DFT results

Compound & Symmetry & System & Theory & Remark & Result \\
\hline
TiN & Fm$\bar{3}$m & freestanding 1.6-nm-diameter nanowire oriented along the [100] direction, 90-atom Ti$_{45}$N$_{45}$ repeat unit & PBEsol on rescaled r2SCAN geometries & not checked against measurements & excess energy with respect to bulk at 0 K 0.290 eV per atom; (E − E$_{bulk}$)/A at 0 K (A the nominal surface area) 1.99 J/m^2 \\
amorphous In-Zn mixed oxide with a molar In-to-Zn ratio of 5:1 & - & O atom (neighbours Zn at 2.00 Å (which has 4 O), In at 2.14 Å (5 O), In at 2.19 Å (5 O), In at 2.23 Å (7 O)), defect-free quenched configuration #3, spectral broadening 1 eV, measured ZnO peak used as the energy calibration standard & r2SCAN with a full core hole & such values missed their lab check; a learned potential made the glass & onset energy of the oxygen K-edge NEXAFS spectrum at the 0.25 Mb level 531.72 eV; center of mass of the O K-edge XAS spectrum between 528 and 548 eV 538.39 eV; position of the 1st of 4 absorption peaks at the O K edge 533.6 eV; E$_{peak}$ (O K-edge XAS, 2nd of 4 peaks) 536.0 eV; O K-edge XANES peak position (peak 3 of 4) 538.4 eV; oxygen K-edge absorption peak energy (4th of 4 peaks) 546.7 eV \\
amorphous InGaZnO$_4$ & - & O atom (bonded to 1 In, 1 Ga and 1 Zn; 3.04 Å from the defect) at interstitial H (charge -1; as H on metal; nearest metals Ga at 1.7 Å, Zn at 1.7 Å, Zn at 2.7 Å, Ga at 3.3 Å and Ga at 3.3 Å) & r²SCAN & not checked against measurements; a learned potential made the glass; usually not the lowest form at this charge; includes a lasting rearrangement of the glass; without the cell's charged background, about 0.2 eV higher per unit of positive charge; with the core hole its sign may differ & initial-state oxygen 1s core-electron binding energy minus its mean value in the film without defects -0.57 eV; ΔE$_B$(O 1s, initial state) with respect to the same site in the defect-free cell -0.08 eV \\
InGaZnO$_4$:Hf (R3m) at a doping concentration of 4.9×10²⁰ cm⁻³ (4% of Zn replaced) & - & non-SOC calculation, crystal with distinct Ga and Zn layers, ordered array of charge-neutral dopants, undoped lattice constants from r2SCAN & r²SCAN & not checked against measurements & Fermi level relative to the conduction band minimum in the rigid-band model of the undoped host with the same number of electrons 1.135 eV; rigid-band density of states at the Fermi level of the undoped host at the same electron concentration 1.7e+21 per eV per cm³ \\
homogeneous gas reaction MoOCl$_3$ + HI → Mo(OH)Cl$_3$I (addition route) & - & - & transition-state theory with Eckart tunneling on PBE0-D3(BJ)//ωB97X-D3(BJ) & not checked against measurements; may be far slower at low pressure & log10(k$_∞$/cm³ molecule⁻¹ s⁻¹) at 100 °C -19.0; log10(k$_∞$/cm³ molecule⁻¹ s⁻¹) at 200 °C -18.0; log10(k$_∞$/cm³ molecule⁻¹ s⁻¹) at 300 °C -17.3; log10(k$_∞$/cm³ molecule⁻¹ s⁻¹) at 400 °C -16.8 \\
(41$\bar{5}$3) TB in TaN (WC structure) & - & - & LAK + Landauer transport & the same calculation in r2SCAN missed its lab check on pure metals' clean boundaries; a lower structure may exist; sensitive to the cell, as the crystal has few channels & resistance–area product (RA) 54.4 fΩ m²; average probability of electron reflection 59.2 %; Landauer conductance per unit cross-sectional area 0.01088 ×10¹⁵ S/m² \\
amorphous In-Ga-Zn oxide (In:Ga:Zn = 2:3:1) & - & O atom (bonded to 2 Ga and 1 Zn; 2.91 Å from the defect) at an O vacancy with one H 2.5 Å away (charge -1; as H on metal; the missing O was bonded to 2 Ga and 1 Zn; the metals nearest to the vacant site are Ga at 1.4 Å, Zn at 1.6 Å, Ga at 2.9 Å, Ga at 3.4 Å and Zn at 3.4 Å) & HSE06 on r2SCAN geometries & such values missed their lab check; a learned potential made the glass; metals trap two of the electrons, and in HSE06 such forms are almost never as stable as charge +1 & C_Q(¹⁷O) 5.83 MHz \\
amorphous In-Zn mixed oxide with a molar In-to-Zn ratio of 1:5 & - & Zn atom (neighbours O at 1.91, 1.93 and 1.98 Å; H at 1.80 Å; nearest metal Zn at 2.75 Å; 1.8 Å from the defect) at an O vacancy holding two H (charge +2; as one H on metal and a hydroxyl; the missing O was bonded to 4 Zn; nearest metals Zn at 1.7 Å, Zn at 2.0 Å, Zn at 2.2 Å, Zn at 2.6 Å and In at 3.1 Å) & r2SCAN ΔSCF & not checked against measurements; a learned potential made the glass; includes a lasting rearrangement of the glass; without the cell's charged background, about 0.2 eV higher per unit of positive charge & Zn 2p core-level shift (CLS) from the mean Zn binding energy in the pristine film 0.29 eV \\